According to r²SCAN+rVV10 and r²SCAN, orthorhombic BeHgTe2 in #33 has an elastic constant (C11) of 83.1 GPa, an elastic constant (C12) of 37.9 GPa, an elastic constant (C13) of 27.0 GPa, an elastic constant (C22) of 87.5 GPa, an elastic constant (C23) of 28.9 GPa and an elastic constant (C33) of 106 GPa. According to r²SCAN+rVV10, monoclinic GePtS4 in #12 (T/K = 300) has a lattice thermal conductivity (a) of 3.7 W/(m K), a lattice thermal conductivity (b) of 34 W/(m K) and a lattice thermal conductivity (c) of 32 W/(m K). At the PBEsol level, tetragonal FePt4 in #87 shows a current weighted mean free path at 300 K of 4.6 nm and a currents spin polarisation towards the majority of 13 %. According to r²SCAN+SOC, orthorhombic InS3Sb in #62 has a undoped conductivity over relaxation time (900 K) of 0.00056 ×10¹⁸ per Ω m s.